Within r²SCAN, an O atom (bonded to 1 In, 1 Ga and 1 Zn; 3.09 Å from the defect) at an O vacancy holding one H (charge +1; as H on metal; the missing O was bonded to 2 In, 1 Ga and 1 Zn; nearest metals Ga at 1.8 Å, Zn at 2.0 Å, In at 2.5 Å, In at 3.1 Å and In at 3.7 Å) in low-density non-crystalline InGaZnO4 (mass density 5.24 g/cm³) (remark: such values missed their lab check; a learned potential made the glass) is found to have a quadrupole coupling C_Q of ¹⁷O of 5.25 MHz and a field-gradient asymmetry η of 0.52.